Calculated properties

| Compound | System | Method | Remark | Nuclear quadrupole coupling constant C_Q of ⁷¹Ga [MHz] |
|---|---|---|---|---|
| amorphous InGaZnO4 quenched at 270 K/ps | Ga atom (bonded to 4 O at 1.77 to 1.89 Å), quenched, defect-free, sample ID 3 | HSE06 on r2SCAN geometries | such values missed their lab check; a learned potential made the glass | -25.1 |